First-principles data

[rev-vdW-DF2//r²SCAN+rVV10] amorphous SiO₂ surface with an OH density of 4.1 nm⁻², tetrakis(tert-butoxo)hafnium adsorbed on a full inhibitor layer of acetic acid (bound by AcOH + OH* → C2H3O2* + H2O; 3.4 per nm²), less one molecule per cell,, A = 1.45 nm² per cell (remark: not checked against measurements; one patch of a glass that a learned potential made; the slab has a lower form): energy of molecular adsorption, with negative values meaning bound = -0.92 eV